[HSE06 on r²SCAN geometries] SiC (P63mc), Al on Si's site at the C core of the Frank partial of vacancy type, 4H polytype, Burgers vector 1/4[0001], line along ⟨11-20⟩, fault plane (0001), lowest core structure found, one defect per 12.3 Å of line (remark: not checked against measurements): ground-state charge of the core-segregated defect with E_F at the middle of the band gap = -1 e, equilibrium charge state q in the bulk for E_F = E_VBM + E_g/2 = -1 e, +1/0 charge-state transition energy at the dislocation core, referenced to the bulk valence band edge = 0.98 eV, 0/-1 charge-state transition energy at the dislocation core, referenced to the bulk valence band edge = 1.25 eV
[HSE06 on r²SCAN geometries] silicon (Fd-3m, #227), interstitial Pd at the 90° Shockley partial, Burgers vector 1/6⟨112⟩, line along ⟨110⟩, glide plane (111), core structure: glide set, with the double-period reconstruction, one defect per 15.4 Å of line (remark: not checked against measurements): ground-state charge of the core-segregated defect with E_F at the middle of the band gap = 0.00 e, equilibrium charge state q in the bulk for E_F = E_VBM + E_g/2 = 0.00 e